Crystal & Symmetry & System & Theory & Remark & Result \\
\hline
cubic double perovskite strontium aluminum niobate & - & niobium vacancy (V$_\text{Nb}$) & DD-RSH-CAM & - & transition level above valence band (-1/-2) 2.54 eV; transition level below conduction band (-1/-2) 3.19 eV; transition level above valence band (-2/-5) 2.66 eV; transition level below conduction band (-2/-5) 3.06 eV \\
rhombohedral ScKO$_{2}$ & R-3m & fluorine atom occupying an oxygen lattice site (F$_\text{O}$) & r2SCAN with HSE06 band edges & further charges may be stable & transition level above valence band (+1/0) 4.95 eV; transition level below conduction band (+1/0) 0.41 eV \\
orthorhombic Pd$_{4}$BaB (100) & Pnma & top layer Pd, then PdB & r2SCAN & - & surface energy 1.20 J/m² \\
BaAl2(P2O7)2 & P-1 & interstitial O & DD-RSH-CAM & - & transition level above valence band (-1/-2) 4.77 eV; transition level below conduction band (-1/-2) 5.51 eV \\